Computed values

Calculations on Ba0.5Ca0.5ZrO3/yttrium scandate, strained to SrSnO3 (001) with a dielectric-dependent hybrid with spin–orbit coupling yield a hole barrier from the first layer into the second of -0.760 eV, a calculated first layer's gap of 5.542 eV and a calculated second layer's gap of 6.313 eV.

With a dielectric-dependent hybrid with spin–orbit coupling, we obtain for β-AlIn0.25Ga0.75O3/β-Al0.75Ga1.25O3 on β-Ga2O3(−201) (remark: this method failed a lab check: barrier for holes) a hole barrier from the first layer into the second of 0.059 eV.

Calculations on SrSn0.75Ti0.25O3/PbHf0.5Ti0.5O3, strained to SrSn0.75Ti0.25O3 (001) with a dielectric-dependent hybrid with spin–orbit coupling yield a hole barrier from the first layer into the second of -1.196 eV, a calculated first layer's gap of 5.160 eV and a calculated second layer's gap of 3.280 eV.

With a dielectric-dependent hybrid with spin–orbit coupling, we obtain for Na0.5Ag0.5NbO3/KTa0.75Nb0.25O3 on Na0.5Ag0.5NbO3(001) a hole barrier from the first layer into the second of 0.877 eV, a calculated first layer's gap of 2.486 eV and a calculated second layer's gap of 3.552 eV.